Calculated properties

monoclinic InGaO3 in C2/m was studied in GGA-PBE, where its shortest interatomic distance equals 1.849 Å. CuAg3O2 in R-3m was studied in HSE (remark: doubtful: it includes the strain energy of another functional's geometry), where its enthalpy of mixing ΔH_mix from the Pn-3m end members Cu2O and Ag2O equals -17.91 meV atom⁻¹. Within GGA-PBEsol, the (11-20) surface of CdZnSe2 in P3m1 (4.1 Å film) is found to have an average nearest-neighbor distance of 2.421 Å, a film thickness measured between the outermost atomic centers of 2.709 Å and a shortest interatomic distance of 2.370 Å. Within revTPSS, a (010) slab of ordered Ga0.2Al0.8Sb in Imm2 (10.9 Å film) (remark: doubtful: it includes the strain energy of another functional's geometry) is found to have a surface energy γ of 0.6 J/m2. TiPtSi2 in Pmn2_1 was studied in PET-MAD-S 1.6 (machine-learned potential), where its formation energy equals -0.6 eV/atom. Within DFT-LDA, a two-dimensional crystal of SnPtSe4 in C2/m (2 layers) is found to have an electron affinity of 4.9 eV. Within r²SCAN, a two-dimensional crystal of GaSe is found to have a cell length a of 3.769 Å and a vertical height h between the lowest and highest atoms of 4.753 Å. YBiSbO4Br in I4/mmm was studied in GGA-PBE (remark: doubtful: it includes the strain energy of another functional's geometry), where its formation energy equals -1.9 eV/atom.